Relaxed structures from a DFT study of the reaction O-H* + CoCp(CO)2 → O-Co(CO)2* + CpH (first ligand exchange) on hydroxylated α-Al2O3(0001), with 15.3 bridging OH per nm²

They can include metastable forms and reference structures, such as a clean host or a free molecule. Learned potentials proposed many of the starting structures, and made any amorphous part.

A slab (Al49C2CoH20O86), relaxed in r2SCAN+rVV10 with the first 35 atoms held:
158
Lattice="12.5758 0 0 -6.2879 10.891 0 0 0 25" pbc="T T F"
Al 0.001 0 6
Al 8.085 1.556 6
Al 3.594 3.112 6
Al -0.897 4.668 6
Al 7.187 6.224 6
Al 2.696 7.78 6
Al -1.796 9.335 6
O 11.002 0.59 6.137
O 1.299 1.069 6.137
O 3.871 1.453 6.137
O 6.511 2.146 6.137
O 9.383 2.625 6.137
O -0.621 3.009 6.137
O 2.019 3.702 6.137
O 4.892 4.181 6.137
O 7.464 4.565 6.137
O -2.472 5.258 6.137
O 0.401 5.737 6.137
O 2.972 6.121 6.137
O 5.612 6.814 6.137
O -4.091 7.293 6.137
O -1.519 7.677 6.137
O 1.121 8.369 6.137
O 3.994 8.848 6.137
O 6.565 9.233 6.137
O -3.37 9.925 6.137
O -0.498 10.404 6.137
O 2.074 10.788 6.137
Al 5.39 1.038 7.002
Al 0.899 2.594 7.002
Al 8.984 4.149 7.002
Al 4.492 5.705 7.002
Al 0.001 7.261 7.002
Al -4.49 8.817 7.002
Al 3.594 10.373 7.002
Al 2.695 0.521 7.282
Al 10.779 2.074 7.28
Al 6.287 3.63 7.282
Al 1.799 5.185 7.281
Al -2.695 6.742 7.28
Al 5.391 8.3 7.28
Al 0.9 9.856 7.28
O 4.28 0.066 8.286
O 6.789 0.558 8.282
O 9.597 0.933 8.278
O -0.215 1.622 8.281
O 2.298 2.114 8.277
O 5.107 2.488 8.282
O 7.866 3.176 8.282
O 10.378 3.67 8.275
O 0.612 4.049 8.28
O 3.376 4.73 8.283
O 5.889 5.226 8.276
O 8.697 5.599 8.276
O -1.115 6.29 8.282
O 1.395 6.784 8.278
O 4.207 7.155 8.274
O 6.972 7.848 8.275
O -3.087 8.34 8.278
O -0.281 8.712 8.285
O 2.476 9.4 8.28
O 4.995 9.898 8.276
O -4.771 10.27 8.278
Al -0.905 4.663 9.147
Al 7.183 6.225 9.144
Al 2.698 7.779 9.14
Al 0.006 0 9.158
Al 8.085 1.554 9.154
Al 3.595 3.103 9.166
Al -1.794 9.337 9.151
Al 5.387 1.04 9.623
Al 0.89 2.587 9.61
Al 8.969 4.147 9.611
Al 4.488 5.704 9.612
Al 0 7.266 9.606
Al -4.488 8.827 9.608
Al 3.601 10.38 9.609
O 2.952 6.346 10.446
O 8.303 7.188 10.445
O 3.823 8.745 10.445
O 8.367 0.121 10.462
O 11.19 0.483 10.467
O 1.116 0.969 10.472
O 3.875 1.682 10.477
O 6.69 2.033 10.48
O 9.191 2.521 10.467
O -0.63 3.24 10.458
O 2.198 3.581 10.455
O 4.697 4.081 10.475
O 7.454 4.79 10.463
O -2.296 5.149 10.459
O 0.205 5.647 10.477
O 5.802 6.708 10.454
O -1.514 7.896 10.477
O 1.309 8.242 10.491
O 6.575 9.467 10.457
O -3.173 9.819 10.465
O -0.665 10.288 10.484
Al 1.779 5.155 11.339
Al 2.708 0.532 11.399
Al 10.776 2.074 11.39
Al 6.276 3.64 11.403
Al -2.719 6.738 11.373
Al 5.423 8.315 11.395
Al 0.937 9.844 11.379
Al -0.016 0.026 11.739
Al 8.055 1.582 11.729
Al -0.947 4.694 11.721
Al 7.174 6.254 11.708
Al 2.777 7.789 11.697
Al -1.806 9.352 11.715
Al 3.561 3.189 11.768
O 6.951 0.41 12.619
O 9.596 1.105 12.57
O -0.429 1.553 12.627
O 2.456 2.007 12.623
O 5.102 2.687 12.592
O 7.642 3.102 12.632
O 10.509 3.561 12.604
O 0.577 4.238 12.558
O 3.102 4.726 12.566
O 6.018 5.158 12.59
O 8.696 5.761 12.554
O -1.379 6.206 12.638
H 4.557 6.43 12.616
O 4.284 7.363 12.579
O 6.808 7.785 12.594
O -2.954 8.234 12.584
H 7.565 8.394 12.614
O -0.258 8.812 12.627
O 2.298 9.29 12.604
O 5.129 9.784 12.582
O -4.756 10.45 12.567
O -2.194 10.864 12.635
H 4.833 0.604 12.658
H 0.32 2.171 12.655
H 8.394 3.716 12.665
O 1.676 6.672 12.723
H -0.764 6.947 12.656
H 3.053 9.9 12.671
H 0.931 7.239 12.974
H 7.371 0.155 13.445
H -1.678 3.289 13.439
H 5.376 9.421 13.436
H 9.775 1.346 13.478
H 2.825 1.731 13.466
H 5.304 2.886 13.506
H 0.791 4.453 13.471
H 6.317 4.928 13.473
H 8.874 5.99 13.465
H -2.666 7.984 13.464
H -0.175 9.242 13.484
H -4.601 10.668 13.485
Co 2.696 5.687 14.071
C 3.516 4.58 15.049
C 2.243 6.695 15.384
O 4.088 3.777 15.645
O 1.926 7.373 16.257

A slab (Al49C2CoH20O86, net moment 2 μB), relaxed in r2SCAN+rVV10 with the first 35 atoms held:
158
Lattice="12.5758 0 0 -6.2879 10.891 0 0 0 25" pbc="T T F"
Al 0.001 0 6
Al 8.085 1.556 6
Al 3.594 3.112 6
Al -0.897 4.668 6
Al 7.187 6.224 6
Al 2.696 7.78 6
Al -1.796 9.335 6
O 11.002 0.59 6.137
O 1.299 1.069 6.137
O 3.871 1.453 6.137
O 6.511 2.146 6.137
O 9.383 2.625 6.137
O -0.621 3.009 6.137
O 2.019 3.702 6.137
O 4.892 4.181 6.137
O 7.464 4.565 6.137
O -2.472 5.258 6.137
O 0.401 5.737 6.137
O 2.972 6.121 6.137
O 5.612 6.814 6.137
O -4.091 7.293 6.137
O -1.519 7.677 6.137
O 1.121 8.369 6.137
O 3.994 8.848 6.137
O 6.565 9.233 6.137
O -3.37 9.925 6.137
O -0.498 10.404 6.137
O 2.074 10.788 6.137
Al 5.39 1.038 7.002
Al 0.899 2.594 7.002
Al 8.984 4.149 7.002
Al 4.492 5.705 7.002
Al 0.001 7.261 7.002
Al -4.49 8.817 7.002
Al 3.594 10.373 7.002
Al 2.696 0.522 7.283
Al 10.78 2.075 7.281
Al 6.286 3.629 7.282
Al 1.798 5.183 7.282
Al -2.694 6.742 7.279
Al 5.391 8.3 7.279
Al 0.899 9.856 7.28
O 4.279 0.065 8.284
O 6.789 0.557 8.28
O 9.599 0.933 8.278
O -0.217 1.624 8.282
O 2.297 2.116 8.281
O 5.106 2.489 8.284
O 7.866 3.175 8.28
O 10.379 3.67 8.277
O 0.612 4.048 8.28
O 3.377 4.73 8.282
O 5.887 5.228 8.277
O 8.697 5.601 8.272
O -1.116 6.29 8.282
O 1.395 6.781 8.275
O 4.207 7.156 8.273
O 6.969 7.848 8.278
O -3.089 8.339 8.278
O -0.283 8.712 8.281
O 2.482 9.399 8.28
O 4.995 9.897 8.279
O -4.772 10.27 8.279
Al 7.185 6.223 9.137
Al 2.694 7.773 9.136
Al -1.793 9.336 9.149
Al 0.006 0.006 9.158
Al 8.086 1.553 9.151
Al 3.592 3.105 9.177
Al -0.9 4.665 9.152
Al 5.382 1.041 9.62
Al 0.895 2.597 9.619
Al 8.973 4.146 9.608
Al 4.481 5.7 9.607
Al 0 7.259 9.607
Al -4.487 8.829 9.606
Al 3.602 10.376 9.609
O 8.299 7.189 10.445
O 8.369 0.121 10.459
O 11.188 0.479 10.472
O 1.113 0.969 10.472
O 3.874 1.682 10.476
O 6.691 2.03 10.474
O 9.191 2.519 10.465
O -0.63 3.237 10.466
O 2.194 3.592 10.473
O 4.696 4.084 10.475
O 7.455 4.792 10.451
O -2.299 5.149 10.459
O 0.2 5.641 10.479
O 2.962 6.341 10.451
O 5.787 6.71 10.467
O -1.515 7.896 10.475
O 1.311 8.259 10.46
O 3.829 8.737 10.46
O 6.575 9.467 10.459
O -3.176 9.819 10.464
O -0.669 10.29 10.48
Al 2.707 0.534 11.398
Al 10.774 2.074 11.392
Al 6.275 3.634 11.386
Al 1.779 5.171 11.411
Al -2.717 6.739 11.373
Al 5.423 8.324 11.388
Al 0.934 9.846 11.37
Al 12.557 0.027 11.739
Al 8.055 1.579 11.726
Al -0.947 4.693 11.722
Al 7.182 6.254 11.696
Al 2.748 7.782 11.683
Al -1.809 9.353 11.713
Al 3.55 3.203 11.787
H 4.618 6.395 12.456
O 6.953 0.408 12.615
O 9.594 1.1 12.571
O -0.434 1.546 12.634
O 2.448 1.995 12.617
O 5.105 2.683 12.587
O 7.642 3.102 12.624
O 10.502 3.558 12.602
O 0.56 4.24 12.593
O 3.085 4.69 12.639
O 6.035 5.149 12.572
O 8.692 5.761 12.551
O -1.395 6.199 12.644
O 1.628 6.694 12.634
O 4.246 7.283 12.63
O 6.788 7.775 12.595
O -2.959 8.234 12.581
H 7.535 8.395 12.626
O -0.261 8.818 12.615
O 2.303 9.287 12.599
O 5.126 9.767 12.587
O -4.762 10.44 12.569
O -2.197 10.863 12.636
H 4.825 0.608 12.658
H 0.314 2.166 12.67
H 8.399 3.711 12.655
H -0.775 6.933 12.686
H 3.052 9.906 12.655
H 0.876 7.264 12.842
H 7.375 0.149 13.438
H -1.683 3.293 13.437
H 6.381 4.899 13.431
H 5.393 9.425 13.443
H 9.769 1.352 13.477
H 2.809 1.731 13.466
H 5.314 2.908 13.494
H 0.764 4.54 13.479
H 8.876 5.984 13.462
H -2.672 7.986 13.462
H -0.163 9.234 13.476
H -4.603 10.673 13.483
Co 3.204 5.928 14.077
C 4.582 5.282 15.066
C 2.383 6.847 15.411
O 5.363 4.76 15.728
O 1.947 7.424 16.301

A slab (Al49C2CoH20O86), relaxed in r2SCAN+rVV10 with the first 35 atoms held:
158
Lattice="12.5758 0 0 -6.2879 10.891 0 0 0 25" pbc="T T F"
Al 0.001 0 6
Al 8.085 1.556 6
Al 3.594 3.112 6
Al -0.897 4.668 6
Al 7.187 6.224 6
Al 2.696 7.78 6
Al -1.796 9.335 6
O 11.002 0.59 6.137
O 1.299 1.069 6.137
O 3.871 1.453 6.137
O 6.511 2.146 6.137
O 9.383 2.625 6.137
O -0.621 3.009 6.137
O 2.019 3.702 6.137
O 4.892 4.181 6.137
O 7.464 4.565 6.137
O -2.472 5.258 6.137
O 0.401 5.737 6.137
O 2.972 6.121 6.137
O 5.612 6.814 6.137
O -4.091 7.293 6.137
O -1.519 7.677 6.137
O 1.121 8.369 6.137
O 3.994 8.848 6.137
O 6.565 9.233 6.137
O -3.37 9.925 6.137
O -0.498 10.404 6.137
O 2.074 10.789 6.137
Al 5.391 1.038 7.002
Al 0.899 2.594 7.002
Al 8.984 4.149 7.002
Al 4.492 5.705 7.002
Al 0.001 7.261 7.002
Al -4.491 8.817 7.002
Al 3.594 10.373 7.002
Al 2.695 0.517 7.279
Al 10.781 2.075 7.282
Al 6.29 3.633 7.281
Al 1.795 5.187 7.279
Al -2.694 6.742 7.281
Al 5.391 8.298 7.283
Al 0.898 9.855 7.28
O 4.276 0.067 8.277
O 6.789 0.563 8.279
O 9.598 0.932 8.28
O -0.212 1.616 8.281
O 2.301 2.113 8.274
O 5.106 2.493 8.28
O 7.869 3.178 8.28
O 10.384 3.668 8.275
O 0.617 4.042 8.281
O 3.376 4.738 8.281
O 5.888 5.227 8.282
O 8.701 5.599 8.279
O -1.115 6.288 8.274
O 1.401 6.786 8.278
O 4.204 7.157 8.283
O 6.972 7.841 8.282
O -3.091 8.336 8.277
O -0.286 8.714 8.278
O 2.478 9.405 8.282
O 4.992 9.893 8.278
O -4.772 10.265 8.278
Al 3.593 3.115 9.137
Al 8.088 1.561 9.153
Al -0.903 4.665 9.157
Al 7.19 6.219 9.159
Al 2.693 7.786 9.151
Al -1.8 9.337 9.152
Al -6.283 10.883 9.151
Al 5.396 1.041 9.606
Al 0.902 2.585 9.611
Al 8.985 4.15 9.615
Al 4.49 5.715 9.616
Al -0.005 7.269 9.6
Al -4.491 8.804 9.613
Al 3.592 10.379 9.613
O 0.203 5.635 10.44
O 8.355 0.137 10.465
O 11.192 0.472 10.468
O 1.128 0.958 10.469
O 3.876 1.661 10.46
O 6.69 2.05 10.473
O 9.207 2.517 10.462
O -0.614 3.216 10.463
O 2.226 3.58 10.457
O 4.695 4.086 10.479
O 7.463 4.796 10.46
O -2.277 5.123 10.47
O 2.963 6.346 10.481
O 5.796 6.707 10.472
O 8.307 7.179 10.472
O -1.518 7.879 10.465
O 1.302 8.271 10.462
O 3.811 8.744 10.464
O 6.569 9.452 10.464
O -3.181 9.792 10.465
O -0.693 10.301 10.461
Al 1.757 5.193 11.321
Al 2.711 0.489 11.379
Al 10.788 2.059 11.397
Al 6.297 3.667 11.404
Al -2.678 6.701 11.395
Al 5.396 8.295 11.397
Al 0.889 9.888 11.379
Al -0.008 0.013 11.723
Al 8.079 1.606 11.722
Al 3.618 3.088 11.691
Al 7.175 6.253 11.74
Al 2.68 7.836 11.722
Al -1.805 9.294 11.726
Al -0.871 4.628 11.754
O 0.705 4.27 12.55
O 6.868 0.535 12.599
O 9.599 1.09 12.569
O -0.412 1.527 12.628
O 2.5 1.995 12.635
O 5.13 2.795 12.634
O 7.681 3.127 12.607
O -2.026 3.525 12.613
H 8.421 3.756 12.644
O 3.127 4.64 12.64
O 6.016 5.15 12.592
O 8.713 5.745 12.567
O -1.322 6.146 12.639
O 1.469 6.765 12.585
O 4.192 7.324 12.588
O 6.767 7.774 12.63
O -2.923 8.176 12.613
O -0.253 9.019 12.62
O 2.271 9.373 12.596
O 5.146 9.778 12.605
H 3.017 9.996 12.632
O -4.752 10.433 12.568
O -2.227 10.823 12.622
H 4.913 0.386 12.661
H 0.324 2.159 12.66
H -0.484 6.623 12.672
H 7.514 8.396 12.656
H 3.882 5.248 12.785
H 5.554 1.973 12.898
H 0.18 8.198 12.874
H 7.137 0.148 13.438
H 2.942 1.681 13.431
H 6.274 4.791 13.444
H 9.762 1.329 13.481
H -1.703 3.277 13.482
H 8.887 5.962 13.483
H 1.682 6.45 13.474
H 4.349 7.602 13.491
H -2.553 7.934 13.465
H 5.512 9.511 13.451
H -4.591 10.688 13.477
Co 1.807 4.156 14.018
C 0.492 3.927 15.061
C 2.952 4.139 15.296
O -0.439 3.783 15.719
O 3.721 4.165 16.15

A slab (Al49C2CoH20O86, net moment 2 μB), relaxed in r2SCAN+rVV10 with the first 35 atoms held:
158
Lattice="12.5758 0 0 -6.2879 10.891 0 0 0 25" pbc="T T F"
Al 0.001 0 6
Al 8.085 1.556 6
Al 3.594 3.112 6
Al -0.897 4.668 6
Al 7.187 6.224 6
Al 2.696 7.78 6
Al -1.796 9.335 6
O 11.002 0.59 6.137
O 1.299 1.069 6.137
O 3.871 1.453 6.137
O 6.511 2.146 6.137
O 9.383 2.625 6.137
O -0.621 3.009 6.137
O 2.019 3.702 6.137
O 4.892 4.181 6.137
O 7.464 4.565 6.137
O -2.472 5.258 6.137
O 0.401 5.737 6.137
O 2.972 6.121 6.137
O 5.612 6.814 6.137
O -4.091 7.293 6.137
O -1.519 7.677 6.137
O 1.121 8.369 6.137
O 3.994 8.848 6.137
O 6.565 9.233 6.137
O -3.37 9.925 6.137
O -0.498 10.404 6.137
O 2.074 10.789 6.137
Al 5.391 1.038 7.002
Al 0.899 2.594 7.002
Al 8.984 4.149 7.002
Al 4.492 5.705 7.002
Al 0.001 7.261 7.002
Al -4.491 8.817 7.002
Al 3.594 10.373 7.002
Al 2.696 0.519 7.279
Al 10.781 2.076 7.28
Al 6.289 3.633 7.282
Al 1.796 5.187 7.281
Al -2.693 6.741 7.281
Al 5.39 8.297 7.281
Al 0.899 9.854 7.28
O 4.273 0.068 8.283
O 6.787 0.561 8.279
O 9.597 0.931 8.277
O -0.21 1.616 8.278
O 2.303 2.114 8.28
O 5.102 2.488 8.283
O 7.868 3.179 8.277
O 10.384 3.669 8.273
O 0.619 4.042 8.283
O 3.373 4.739 8.283
O 5.889 5.23 8.277
O 8.702 5.601 8.276
O -1.112 6.287 8.278
O 1.399 6.785 8.278
O 4.205 7.157 8.282
O 6.973 7.844 8.282
O -3.089 8.337 8.276
O -0.284 8.714 8.279
O 2.477 9.402 8.283
O 4.993 9.89 8.273
O -4.772 10.268 8.279
Al 8.085 1.56 9.148
Al 3.592 3.121 9.148
Al 6.288 10.884 9.143
Al -0.898 4.665 9.162
Al 7.189 6.219 9.156
Al 2.693 7.779 9.155
Al -1.794 9.334 9.15
Al 5.392 1.044 9.608
Al 0.905 2.595 9.611
Al 8.989 4.154 9.608
Al 4.486 5.719 9.619
Al 0 7.257 9.609
Al -4.491 8.803 9.609
Al 3.587 10.373 9.608
O 9.202 2.516 10.45
O 8.352 0.134 10.462
O 11.191 0.469 10.452
O 1.132 0.97 10.474
O 3.87 1.667 10.488
O 6.692 2.048 10.468
O -0.621 3.211 10.453
O 2.22 3.57 10.482
O 4.713 4.08 10.454
O 7.47 4.801 10.452
O -2.275 5.126 10.467
O 0.213 5.629 10.46
O 2.959 6.353 10.478
O 5.799 6.712 10.468
O 8.31 7.183 10.47
O -1.516 7.883 10.467
O 1.298 8.269 10.47
O 3.811 8.747 10.464
O 6.574 9.459 10.464
O -3.183 9.793 10.464
O -0.696 10.304 10.466
Al 2.71 0.487 11.35
Al 10.771 2.057 11.372
Al 6.311 3.673 11.394
Al 1.771 5.179 11.395
Al -2.674 6.705 11.394
Al 5.396 8.299 11.396
Al 0.89 9.883 11.379
Al 12.565 0.014 11.71
Al 8.075 1.602 11.716
Al 3.643 3.135 11.712
Al 7.182 6.259 11.735
Al 2.68 7.827 11.723
Al -1.807 9.3 11.727
Al -0.873 4.628 11.753
H 4.922 0.401 12.622
O 6.864 0.536 12.597
O 9.593 1.082 12.558
O -0.437 1.529 12.593
H 0.257 2.203 12.574
O 5.162 2.795 12.629
O 7.694 3.128 12.597
O 10.532 3.523 12.599
H 8.443 3.745 12.634
O 0.663 4.259 12.597
O 3.181 4.677 12.584
O 6.028 5.154 12.576
O 8.718 5.754 12.563
O -1.327 6.152 12.639
O 1.482 6.751 12.612
O 4.203 7.341 12.581
O 6.774 7.782 12.628
O -2.928 8.19 12.613
O -0.259 9.026 12.626
O 2.268 9.368 12.596
O 5.153 9.787 12.603
H 3.013 9.992 12.632
O -4.745 10.486 12.57
O -2.228 10.853 12.615
H 3.933 5.29 12.679
H -0.481 6.613 12.687
H 7.528 8.392 12.657
O 2.56 2.064 12.784
H 5.596 1.971 12.873
H 0.165 8.207 12.898
H 7.131 0.151 13.437
H 3.147 1.603 13.399
H 6.259 4.796 13.436
H 9.764 1.327 13.467
H -1.701 3.277 13.461
H 8.892 5.963 13.48
H 1.752 6.414 13.471
H 4.365 7.589 13.491
H -2.56 7.943 13.465
H 5.517 9.519 13.45
H -4.598 10.756 13.476
Co 1.607 3.525 14.043
C 0.492 2.52 15.081
C 2.765 3.972 15.363
O -0.19 1.984 15.83
O 3.462 4.259 16.227
